Computed values

BaPb2S3 (P-3m1), neutral Pb vacancy, 24-atom cell, from the pure elements by PBEsol -> E_f 2.8 eV
rhombohedral VTi3O6 (R3, no. 146) by HSE06 (remark: doubtful) -> magnetic moment 0.1 μB per atom
VTe4 (P4/mcc), (100) surface, 19.1 Å film by PBEsol -> work function Φ 4.7 eV
tetragonal In8IrLa2 (P4/mmm, no. 123), neutral In_i, 33-atom supercell, elemental reference states by PET-OMat-S (machine-learned potential) -> E_f 1.0 eV